Simulation summary

NdPt2Ge2 in P4/nmm, tetragonal was studied in r2SCAN, where its interband contribution to ε2 at 3 eV equals 11 and its interband contribution to ε2 at 5 eV equals 8.2. YGa2Al in P4/mmm, tetragonal was studied in r2SCAN, where its interband contribution to ε2 at 3 eV equals 14 and its interband contribution to ε2 at 5 eV equals 6.8. Within r2SCAN+rVV10, Th4GeAsTe2 in P2/m, monoclinic is found to have an interband contribution to ε2 at 3 eV of 8.0 and an interband contribution to ε2 at 5 eV of 12. Within r2SCAN+rVV10, PdTi2Se6 in C2/m, monoclinic is found to have an interband contribution to ε2 at 3 eV of 12 and an interband contribution to ε2 at 5 eV of 6.8. VFe2Pd in P4/mmm was studied in r2SCAN, where its interband contribution to ε2 at 3 eV equals 17 and its interband contribution to ε2 at 5 eV equals 6.8. Within r2SCAN, Ag9In2Ga in P4/mmm is found to have an interband contribution to ε2 at 0.5 eV of 33, an interband contribution to ε2 at 0.75 eV of 25, an interband contribution to ε2 at 1 eV of 28, an interband contribution to ε2 at 1.25 eV of 21, an interband contribution to ε2 at 1.5 eV of 15 and an interband contribution to ε2 at 2 eV of 6.0. Within r2SCAN+rVV10, SrNiC in P4/nmm, tetragonal is found to have an interband contribution to ε2 at 3 eV of 5.7 and an interband contribution to ε2 at 5 eV of 3.1. YAuZn2 in Cmcm, orthorhombic was studied in r2SCAN, where its interband contribution to ε2 at 3 eV equals 12 and its interband contribution to ε2 at 5 eV equals 7.1.